Calculated properties

Formula; Symmetry; System; Theory; Remark; Relaxed work of separation (both faces together, in the 1×1 cell) [J/m²]; Rigid work of separation (both faces together, unrelaxed) [J/m²]; Peak traction (in rigid separation, estimated at r2SCAN's peak opening) [GPa]
MoSi2; I4/mmm, no. 139; decohesion between adjacent (110) planes, C11b-type, cleavage between two mixed Mo–Si planes spaced 2.26 Å apart; r2SCAN+rVV10 on r2SCAN geometries; not checked against measurements; 5.16; 5.31; 37.0